crystal; symmetry; system; method; work function [eV]; expt.
α-iron(1 1 1) surface; -; d_slab = 4.9 Å; PBEsol; 4.07; work function 4.81 eV (bcc, single crystal, (111) face, photoemission)
Al2InN3; P-3m1; (10-10) surface, 5.2 Å film; PBE; 3.82; -
YIn₃; -; thin (111)-oriented layer, ~10 Å thick, outermost In replaced by Al; PBE; 3.81; -
V3CN2; P-3m1; (10-10) surface, 7.6 Å film; LDA; 4.65; -